With r2SCAN, we obtain for a Zn atom (bonded to 4 O; 3.59 Å from the defect) at an O vacancy (charge 0; the missing O was bonded to 3 In and 1 Ga; nearest metals In at 1.9 Å, In at 2.0 Å, In at 2.5 Å, Ga at 2.5 Å and Ga at 2.9 Å) in InGaZnO4 with an amorphous structure (remark: not checked against measurements; a learned potential made the glass; with the core hole its sign may differ) an initial-state Zn 1s binding-energy shift (relative to its element's mean in the defect-free film) of -0.52 eV and an initial-state Zn 1s binding-energy shift (relative to the same atom without the defect) of -0.22 eV.